DFT results

formula & space group & system & theory & result \\
\hline
(20-21) Ni$_2$GeAs surface & P-6m2, #187 & NM calculation & LDA & surface energy 1.4 J/m² \\
LaZr$_{35}$ & P-6m2, #187 & - & r²SCAN & volume 24 Å³ per atom \\